2H-CuAlO2 in P63/mmc, neutral F interstitial, 32-atom cell, from the pure elements by DFT-PBE => defect formation energy -0.9 eV
fcc Cu, substitutional Ag, site fraction 1/27 by DFT (LDA) => density of states N(E) averaged over approximately EF ± 0.4 eV 0.282 states/eV per atom
Zn2BiSbN4 in I-4m2 by DFT-PBEsol => formation energy 0.5 eV atom⁻¹
Ti4Si3Ge in P2/m, neutral antisite Ti on the Si sublattice (site 2 of 3), calculated in a cell of 32 atoms by DFT (LDA) => density of states N(E) averaged over approximately EF ± 0.4 eV 0.686 states/eV per atom